## FrTlCl₃ (Fm-3m, no. 225)
HISS results
calculated smallest direct gap: 2.999 eV
reciprocal of the direction-averaged inverse hole effective mass: 0.553 m_0

## ordered HfSe₁.₂₅Te₀.₇₅ (Pm, no. 6), ultrathin sheet, 1 layer
N12-SX results
calculated smallest direct gap: 0.633 eV

## LaFAt₂ (R3m, no. 160), ultrathin sheet, 4 layers
HSE12s results
calculated smallest direct gap: 3.099 eV

## InGaSSe (Pmn21), (100) surface, 5.8 Å film
r2SCAN results
calculated smallest direct gap: 1.567 eV

## Rb₄Au₂O (C2/m, no. 12)
HSE06 results
calculated smallest direct gap: 1.691 eV

## Sn₂InSbSe₅ (Cmc2₁, no. 36), ultrathin sheet, 2 layers
HSE06 results
calculated smallest direct gap: 1.423 eV

## Cs₅HBr₄ (100) surface (I4/mmm, no. 139), 10.1 Å film
HSE06 results
calculated smallest direct gap: 3.399 eV

## SrBiSe₂F (P4/nmm, no. 129), ultrathin sheet, 2 layers
HSE06+D3 results
calculated smallest direct gap: 0.737 eV